At the BEEF-vdW level, the (10-10) surface of Nb2CuZn3 (space group P63/mmc) (13.0 Å film) shows a density of states within about 0.2 eV of the Fermi level of 0.700 states/eV per atom.
According to r2SCAN+rVV10, the (1 0 0) surface of scandium nickel carbide ScNiC<sub>2</sub> (space group P4/nmm) (5.0 Å thin film) has a density of states within about 0.2 eV of the Fermi level of 0.468 states/eV per atom.
According to r2SCAN meta-GGA, the (0 0 1) surface of NbGa intermetallic (space group I4<sub>1</sub>/amd) (9.8 Å thin film) has a density of states within about 0.2 eV of the Fermi level of 0.347 states/eV per atom.
At the HSE06 hybrid DFT level, CaRh2GaGe (space group I4mm) shows a density of states within about 0.2 eV of the Fermi level of 0.329 states/eV per atom.
According to r2SCAN meta-GGA, the (110) surface of RuCo2Al3 (space group P4/mmm) (4.1 Å film) (remark: doubtful: the cells may be in different spin or electronic states, so their differences needn't come from the stated change) has a density of states within about 0.2 eV of the Fermi level of 0.574 states/eV per atom.
At the DFT (PBEsol) level, MgLaCuZn intermetallic (space group F-43m) shows a density of states within about 0.2 eV of the Fermi level of 0.485 states/eV per atom, a mean Fermi velocity of 4.404 10⁵ m/s, a shear modulus (Hill average) of 25.96 GPa, a Young's modulus (Hill average) of 68.54 GPa, an elastic constant C11 of 98.71 GPa and an elastic constant C12 of 45.87 GPa.
According to optB88-vdW, Ba2Ca7 (space group P-31m) has a density of states within about 0.2 eV of the Fermi level of 1.231 states/eV per atom.
According to DFT (PBEsol), TiTaNb intermetallic (space group I4mm) has a density of states within about 0.2 eV of the Fermi level of 1.792 states/eV per atom and a mean Fermi velocity of 3.245 10⁵ m/s.
According to HSE06 hybrid DFT, a (001) surface slab of Pt<sub>2</sub>NiCu<sub>3</sub> intermetallic (about 11 Å thick, orientation given in the ordered crystal's axes, with ruthenium in place of the outermost copper) has a density of states within about 0.2 eV of the Fermi level of 0.357 states/eV per atom, a spin polarisation near the Fermi level of -30.23 % and a largest spin moment on one atom of 2.299 μB.
At the vdW-DF2 level, the (1 0 0) surface of scandium manganese germanide ScMnGe (space group P4/nmm) (9.5 Å thin film) shows a density of states within about 0.2 eV of the Fermi level of 0.815 states/eV per atom, a spin polarisation near the Fermi level of -17.99 % and a largest spin moment on one atom of 2.725 μB.
According to r2SCAN meta-GGA, the (11-20) surface of Sc2TeS (space group R3m) (3.8 Å film) has a density of states within about 0.2 eV of the Fermi level of 0.928 states/eV per atom.
According to r2SCAN meta-GGA, the (1 1 0) surface of Heusler TiCu<sub>2</sub>Al (4.2 Å thin film) has a density of states within about 0.2 eV of the Fermi level of 0.850 states/eV per atom.
At the r2SCAN+D3(BJ) level, the vanadium tin platinum selenide VSnPtSe<sub>6</sub> (space group Cm) shows a density of states within about 0.2 eV of the Fermi level of 0.397 states/eV per atom, a spin polarisation near the Fermi level of 54.44 % and a largest spin moment on one atom of 1.590 μB.
At the DFT (PBEsol) level, the (100) surface of NbCoAl (space group Pnma) (9.0 Å film) shows a density of states within about 0.2 eV of the Fermi level of 0.873 states/eV per atom.
According to r2SCAN+SOC, CaPtPdIn intermetallic (space group F-43m) has a density of states within about 0.2 eV of the Fermi level of 0.452 states/eV per atom and a mean Fermi velocity of 7.250 10⁵ m/s.
According to DFT (PBEsol), the (1 0 1) surface of Ga<sub>6</sub>Sn intermetallic (space group P4/nbm) (11.8 Å thin film) (remark: doubtful) has a density of states within about 0.2 eV of the Fermi level of 0.383 states/eV per atom.
According to BEEF-vdW, the (0001) surface of Ta<sub>5</sub>W<sub>2</sub> intermetallic (space group R-3m) (6.5 Å thin film) has a density of states within about 0.2 eV of the Fermi level of 1.429 states/eV per atom.
At the LDA (VWN) level, a (110) surface slab of lanthanum cobalt palladium phosphide LaCoPdP<sub>2</sub> (~8 Å slab cut parallel to {100} of the tetragonal parent structure, with Ru occupying the outermost Co sites) shows a density of states within about 0.2 eV of the Fermi level of 0.690 states/eV per atom.
According to HISS, the (10-11) surface of aluminium diboride (space group P6/mmm) (6.1 Å thin film) has a density of states within about 0.2 eV of the Fermi level of 0.176 states/eV per atom.
At the r2SCAN meta-GGA level, the (11-20) surface of RuNi intermetallic (space group P3m1) (3.9 Å thin film) shows a density of states within about 0.2 eV of the Fermi level of 1.110 states/eV per atom, a spin polarisation near the Fermi level of -29.06 % and a largest spin moment on one atom of 1.190 μB.
At the r2SCAN meta-GGA level, the (11-20) surface of TiNb<sub>3</sub>C<sub>2</sub>As<sub>2</sub> (space group P3m1) (8.2 Å thin film) shows a density of states within about 0.2 eV of the Fermi level of 0.517 states/eV per atom.
According to r2SCAN meta-GGA, the (0 1 0) surface of PdAu<sub>3</sub>In intermetallic (space group Cmcm) (10.7 Å thin film) has a density of states within about 0.2 eV of the Fermi level of 0.383 states/eV per atom.
According to r2SCAN+rVV10, Fe<sub>4</sub>Pt<sub>3</sub>Pd<sub>2</sub> intermetallic (space group C2/m) has a density of states within about 0.2 eV of the Fermi level of 0.646 states/eV per atom, a spin polarisation near the Fermi level of -63.72 % and a largest spin moment on one atom of 3.328 μB.
At the r2SCAN meta-GGA level, the niobium palladium silicide Nb<sub>2</sub>PdSi<sub>2</sub> (space group P4/mbm) shows a density of states within about 0.2 eV of the Fermi level of 0.536 states/eV per atom.